HSE gives wurtzite-phase Zn0.67Mg0.33O in which selenium occupies 8.33% of the anion positions (relaxed lattice parameters and positions (zero stress), one Zn32Mg16O44Se4 SQS, no configurational averaging) (remark: this method missed its lab check) a computed energy band gap (counting any defect levels) of 2.8 eV.

HSE06 on r2SCAN+rVV10 geometries predicts that the antipolar Pbca phase of ZrO2 with Sc substituted on 6.25% of the cation sites and 1.56% of the O sites vacant for charge compensation (in-plane cell vectors of the polar phase's (001) plane scaled by +3% biaxial strain, own orientation of lowest energy, one special quasi-random Zr30Sc2O63 cell) (remark: not checked against measurements) has a computed energy band gap (counting any defect levels) of 5.0 eV.

GGA-PBEsol predicts that wurtzite ZnO with Li on 8.33% of the cation sites and compensating vacancies on 4.17% of the O sites (relaxed lattice parameters and positions (zero stress), one Zn44Li4O46 SQS, no configurational averaging) (remark: the same calculation in HSE06 missed its lab check) has a computed energy band gap (counting any defect levels) of 0.8 eV.

HSE06 on r2SCAN+rVV10 geometries gives wurtzite AlN doped with 16.7% In on the cation sites, with the dopants aligned in continuous columns along the c axis (stress-free conditions, Al40In8N48 computational cell, 48 formula units reversing polarization by the lowest-barrier unconstrained path located) a computed energy band gap (at the transition state) of 4.0 eV.